First-principles data

We ran MACE-MPA-0 (machine-learned potential) on SnZn4Ge3O12 (space group Cm) (remark: doubtful: the cell and its end members may not have kept one structure) and found that its energy of mixing from ZnGeO3 and ZnSnO3 in the Ibam structure is 3.440 meV/atom.